DFT results

Calculations on CaSb2SnO6 (space group R3) (+1.5% shear strain between [1-100] and [0001]) with PBEsol yield an average distance from each atom to its closest neighbor of 2.054 Å, a shortest O–neighbor distance in the first coordination shell of 2.020 Å and a largest O–ligand distance in the first coordination shell of 2.212 Å. With PBEsol, we obtain for K2AcLaSe4 (space group P2/m) a cell volume per atom of 32.4 Å³/atom. With r²SCAN, we obtain for Mg3ZnO4 (space group C2/m, No. 12) (-1.5% biaxial strain in the (100) plane) a κ_l,avg (300 K) of 18.92 W/m·K and a κ_l,avg (300 K, no isotope scattering) of 19.91 W/m·K. Calculations on HfGa5 (space group Cmmm, No. 65) with PET-MAD-S 1.6 (machine-learned potential) yield a lowest zone-center optical phonon frequency (negative if imaginary) of 50.22 cm-1. With BEEF-vdW, we obtain for ScIn2Ga2N5 (space group Imm2, No. 44) an orientationally averaged effective hole mass (harmonic average) of 0.603 m₀. Calculations on SnGeSeTe (space group P21/m, No. 11) (+2% uniaxial strain along [010]) with rVV10 yield a cell volume per atom of 30.0 Å³/atom. Calculations on KCo2P2 (space group I4/mmm, No. 139) with r²SCAN+rVV10 yield a cell volume per atom of 17.2 Å³/atom. With PET-OMat-S (machine-learned potential), we obtain for LiTaIrGa (space group F-43m, No. 216) a cell volume per atom of 14.6 Å³/atom. With AM05, we obtain for Pd6Cu2AuZn3 (space group Cmmm) a DOS within ~0.4 eV of E_F of 0.268 states/eV per atom. Calculations on Li3VS2Se2 (space group Cmm2) with PBEsol yield a bulk modulus K of 11 GPa. Calculations on Co2Pt2Al (space group C2/m, No. 12) with optB88-vdW yield a net magnetic moment μ of 0.61 Bohr magnetons per atom. Calculations on LiS (space group P-1) with r²SCAN yield a κ_l,avg (300 K) of 4.990 W/m·K and a κ_l,avg (300 K, no isotope scattering) of 5.031 W/m·K. Calculations on MnSiO3 (space group R-3, No. 148) (on the lattice of MnGeO3) with DD-RSH-CAM yield a net magnetic moment μ of 0.00 Bohr magnetons per atom. With PET-MAD-S 1.6+D3(BJ) (machine-learned potential), we obtain for MgSe (space group R3m, No. 160) (+1.6% uniaxial strain along [1-100], other dimensions held) an elastic strain energy of 1.480 meV per atom and a stress along the uniaxial loading direction (positive for tension) of 1.152 GPa. Calculations on Sr2PdO4 (space group Cmmm) with PBEsol (remark: doubtful) yield a static dielectric constant κ of 11.8. With B1WC, we obtain for MoO2Cl2 (space group Cc, No. 9) a calculated bandgap energy of 3.16 eV. Calculations on Cd4SSeTe2 (space group I-42m) with PBEsol yield a lowest zone-center optical phonon frequency (negative if imaginary) of 38.74 cm-1, a κ_l,avg (300 K) of 4.011 W/m·K, a lattice thermal conductivity perpendicular to the c axis at 300 K of 4.257 W/m·K, a c-axis component of the lattice thermal conductivity tensor at 300 K of 3.520 W/m·K and a κ_l,avg (300 K, no isotope scattering) of 4.059 W/m·K. With AK13, we obtain for InNbO4 (space group Pnc2, No. 30) an average high-frequency dielectric constant of 4.655 and a direction-averaged n(0) of 2.158. Calculations on Pd4Ni (space group I4/mmm) (-1% uniaxial strain along [110]) with LDA yield a net magnetic moment μ of 0.37 Bohr magnetons per atom. With DD-RSH-CAM, we obtain for Sr4BaS5 (space group I4/mmm) a calculated bandgap energy of 4.08 eV. With PBEsol, we obtain for VTaNb (space group P3m1, No. 156) a lowest zone-center optical phonon frequency (negative if imaginary) of 104.5 cm-1, a phonon-induced electrical resistivity parallel to the basal plane at 300 K of 33.09 micro-ohm cm, a phonon resistivity ρ_ph parallel to c at T = 300 K of 29.54 micro-ohm cm, an electron-phonon coupling strength λ of 1.162 and an electronic mean free path at T = 300 K of 1.914 nm. With HSE06, we obtain for Al2Te3 (space group Cc, No. 9) (at 1 GPa) a calculated bandgap energy of 2.15 eV. As measured, Al2Te3 (phase not stated) at ambient pressure has a band gap of 2.4 eV. Calculations on Zr4CoAg (space group P4/mmm, No. 123) with HSE06 yield a calculated bandgap energy of 0.00 eV. Calculations on Cs2SnCl4Br2 (space group C2/m, No. 12) with r²SCAN yield a lowest zone-center optical phonon frequency (negative if imaginary) of 34.46 cm-1, an average high-frequency dielectric constant of 2.921 and a direction-averaged n(0) of 1.709.